Calculated properties

1. Mg2HfZr3N6 (P6_3/mmc, no. 194): r²SCAN magnetic moment per atom 0.00 μ_B/atom
2. HfTaB2N (R3m), spin-orbit: if heavy: the bands' velocities (r²SCAN, with PBEsol's spin-orbit correction) r2SCAN plasma energy including any spin-orbit correction 4.77 eV
3. Lu3SiSe2 (P-3m1, no. 164): r²SCAN ρ_calc 8.56 g/cm^3, energy above the convex hull of competing phases 31 meV atom⁻¹, energy of cohesion 5.31 eV atom⁻¹, DOS at the Fermi level 0.26 per eV per atom
4. Bi7Te10I (P3m1, no. 156): r²SCAN+rVV10 (remark: without spin-orbit coupling) calculated E_g 0.73 eV
5. LuHfN2 (P4/mmm, no. 123), spin polarisation off: r²SCAN ρ_calc 12.92 g/cm^3, energy of cohesion 7.06 eV atom⁻¹, DOS at the Fermi level 0.188 per eV per atom
6. (10-10)-oriented LuMn3B2 surface (P6/mmm, no. 191): r²SCAN surface energy 2.23 J m⁻²
7. Ba2La2Nd2Mg3HfTa2O18 (P2_1/c, no. 14): r²SCAN bulk modulus B 148 GPa
8. Sr2Pb (Fm-3m, no. 225): G0W0 with spin-orbit coupling calculated E_g 0.71 eV
9. MnIn (P4/mmm, no. 123): r²SCAN enthalpy of formation -0.03 eV atom⁻¹
10. Fe2TaW3O12 (P-1, no. 2): r²SCAN calculated E_g 0.00 eV
11. Tl6UO12 (R-3, no. 148): r²SCAN magnetic moment per atom 0.00 μ_B/atom
12. Zn2InNS2 (Imm2, no. 44): r²SCAN+rVV10 enthalpy of formation -0.66 eV atom⁻¹